Calculated properties

At the DFT-LDA level, Fe2Co4InAl (space group R-3m) (+2.4% biaxial strain in the (0001) plane) (remark: doubtful) shows a D(E) averaged from about 0.2 eV below to about 0.2 eV above E$_{F}$ of 0.364 states/eV per atom and a spin polarisation of the electronic states near the Fermi level of 14.67 %.

At the AM05 level, PbTa$_{4}$C$_{4}$Sn (space group P3m1) (same cell size and shape as GeTa$_{4}$C$_{4}$Sn) shows a D(E) averaged from about 0.2 eV below to about 0.2 eV above E$_{F}$ of 0.217 states/eV per atom.